Calculated properties

With DFT-LDA, we obtain for Zn4S2SeTe [P3m1, no. 156] (remark: without LO-TO splitting) a highest Γ-point phonon frequency of 341 1/cm.